Calculated properties

## Pb<sub>3</sub>GeO (space group No. 74)
DFT (PBEsol) results
remark: doubtful
DOS within ~0.2 eV of E<sub>F</sub>: 0.238 states/eV per atom

## CdSn2Se2Te (space group P3m1), +3% biaxial strain in the (0001) plane
DFT (r2SCAN) results
total energy per atom referenced to zero strain: 11.39 meV per atom
mean in-plane stress σ<sub>∥</sub> (positive = tensile): 2.175 GPa

## GeSi9 (space group Imm2)
DFT (r2SCAN) results
longitudinal wave speed c<sub>L</sub> in a polycrystal: 8.367 km/s
aggregate shear-wave velocity V<sub>S</sub>: 5.067 km/s
Debye temperature (elastic): 610.8 K

## ordered Sn<sub>0.5</sub>Ge<sub>0.5</sub>O<sub>2</sub> (space group No. 119), (001) in-plane biaxial strain of -2.4%
DFT (r2SCAN) results
total energy per atom referenced to zero strain: 12.57 meV per atom
mean in-plane stress σ<sub>∥</sub> (positive = tensile): -6.816 GPa

## CoPdNi<sub>4</sub> (space group No. 65), (001) in-plane biaxial strain of +0.75%
DFT (r2SCAN) results
lattice constant a: 3.610 Å
lattice constant b: 10.74 Å
lattice parameter c: 3.535 Å
theoretical density: 9.696 g/cm³
mean nearest-neighbour distance: 2.472 Å
shortest bond length from Co to its first coordination sphere: 2.526 Å

## LiCuSc<sub>2</sub>S<sub>4</sub> (space group No. 121), constrained to the LiCuSc<sub>2</sub>Se<sub>4</sub> lattice
DFT (LDA) results
remark: without LO-TO splitting
highest-frequency Γ mode without LO–TO splitting: 310 1/cm

## Rb<sub>2</sub>ScInBr<sub>6</sub> (space group No. 148)
DFT (r2SCAN) results
E<sub>f</sub>: -1.9 eV/atom

## AlB<sub>2</sub>P<sub>2</sub>Sb (space group No. 156)
DFT (LDA) results
V/N: 16 Å³/atom

## Sr<sub>2</sub>PdCuP<sub>2</sub> (space group No. 187)
MACE-MPA-0 (machine-learned potential) results
E<sub>f</sub>: -0.9 eV/atom

## TiTa<sub>2</sub>Mn<sub>3</sub> (space group No. 123)
PBEsol+DMFT results
calculated VBM–CBM gap: 0.0 eV

## CuInSn (space group No. 131)
DFT (r2SCAN) results
ρ(300 K): 8 μΩ·cm

## WTiSi2 (space group P21/m)
DFT (PBEsol) results
E<sub>f</sub>: -0.5 eV/atom

## BaMgZn<sub>2</sub>Ga<sub>2</sub> (space group No. 164)
DFT (LDA) results
DOS within ~0.2 eV of E<sub>F</sub>: 0.447 states/eV per atom

## Pb<sub>6</sub>S<sub>5</sub>Te (space group No. 12)
rev-vdW-DF2 results
V/N: 29 Å³/atom

## NbTaV (space group No. 74)
DFT (PBEsol) results
V/N: 17 Å³/atom

## TaW (space group No. 65)
DFT (r2SCAN) results
lattice constant a: 3.227 Å
lattice constant b: 4.614 Å
lattice parameter c: 4.508 Å
theoretical density: 18.05 g/cm³
mean nearest-neighbour distance: 2.772 Å

## LaIr3Ge2 (space group P6/mmm)
DFT (r2SCAN) results
ρλ figure of merit for c-axis transport: 8.220 10⁻¹⁶ Ω m²

## K<sub>2</sub>Li<sub>2</sub>TiSe<sub>4</sub> (space group No. 21)
DFT (PBEsol) results
remark: without LO-TO splitting
highest-frequency Γ mode without LO–TO splitting: 448 1/cm

## KNaCdTe<sub>2</sub> (space group No. 119)
PET-OMAD-S (machine-learned potential) results
Hill shear modulus: 4.63 GPa
Hill-averaged Young's modulus: 12.78 GPa
C<sub>11</sub>: 37.25 GPa
C<sub>12</sub>: 9.33 GPa
C<sub>13</sub>: 8.75 GPa
C<sub>33</sub>: 33.42 GPa

## LuRhF6 (space group R-3)
PET-OMat-S (machine-learned potential) results
V/N: 16 Å³/atom

## Na<sub>5</sub>H<sub>4</sub>F (space group No. 12)
DFT (r2SCAN) results
electron effective mass: 0.56 m0

## ZrIn<sub>2</sub>Ga (space group No. 139)
vdW-DF2 results
DOS within ~0.2 eV of E<sub>F</sub>: 0.362 states/eV per atom
average Fermi velocity: 6.330 10⁵ m/s

## YCuBC (space group No. 129)
DFT (r2SCAN) results
V/N: 13 Å³/atom

## ErHBr<sub>2</sub> (space group No. 194)
HSE06+D3(BJ) results
V/N: 21 Å³/atom